BLYP gives Si substituting for Ge in HgGeSb2 (space group I-42d) (1 in 10) (remark: doubtful: it includes the strain energy of another functional's geometry) a ΔE$_{sub}$ of 0.20 eV.